Formula & Space group & Theory & Result \\
\hline
C10H12Cl2N4O2Zn & P-1 & r2SCAN+rVV10 & NN N–H separation 1.01 Å; NN C–H separation 1.08 Å; NN C–O separation 1.23 Å; NN C–N separation 1.28 Å; C–C nearest-neighbor distance 1.39 Å; NN Zn–N separation 1.98 Å \\
Li4V5O10 & P1 & r2SCAN+U & NN V–O separation 1.75 Å; NN Li–O separation 1.97 Å \\
NbIrP & P-62m & r²SCAN & NN Ir–P separation 2.31 Å; NN Nb–P separation 2.48 Å \\
MgAg4Zn3 & P4/mmm & r²SCAN & NN Ag–Zn separation 2.72 Å; NN Mg–Ag separation 2.79 Å \\
Ag3BiSe4 & I-42m & r2SCAN+rVV10 & NN Ag–Se separation 2.59 Å; NN Bi–Se separation 2.70 Å \\
SrFe4Si6 & I-42m & r²SCAN & NN Fe–Si separation 2.23 Å; NN Sr–Si separation 3.02 Å \\
CaCu2Al10 & Fmmm & r²SCAN & Al–Al nearest-neighbor distance 2.56 Å; NN Cu–Al separation 2.56 Å; NN Ca–Al separation 3.24 Å \\
Nb4GaC2 & Cmcm & r²SCAN & NN Nb–C separation 2.17 Å; NN Nb–Ga separation 2.59 Å \\
NaAuSn & Pnma & r²SCAN & NN Au–Sn separation 2.73 Å; NN Na–Au separation 3.17 Å \\
LaBiO3 & P21/c & r²SCAN & NN Bi–O separation 2.13 Å; NN La–O separation 2.30 Å \\
CeGd2TaO7 & Cmcm & r2SCAN+U & NN Ta–O separation 1.98 Å; NN Gd–O separation 2.22 Å; NN Ce–O separation 2.38 Å \\
FeIrBr6 & P-31c & r2SCAN+U+rVV10 & NN Ir–Br separation 2.49 Å; NN Fe–Br separation 2.55 Å \\
FeNb4Se8 & P63/mmc & r²SCAN & NN Fe–Se separation 2.57 Å; NN Nb–Se separation 2.57 Å \\
Tl3Bi2PuS6 & C2/m & r2SCAN+rVV10 & NN Pu–S separation 2.80 Å; NN Bi–S separation 2.83 Å; NN Tl–S separation 3.19 Å \\
BaAgCuS2 & Cmme & r²SCAN & NN Cu–S separation 2.17 Å; NN Ag–S separation 2.67 Å; NN Ba–S separation 3.19 Å \\
CuC3N7H4 & P-1 & r2SCAN+rVV10 & NN C–H separation 1.08 Å; N–N nearest-neighbor distance 1.14 Å; NN C–N separation 1.33 Å; NN Cu–N separation 1.96 Å \\